First-principles data

SbNO (No. 24), -1.5% axial strain in the [001] direction
functional: HSE06
average electron effective mass: 0.46 m_0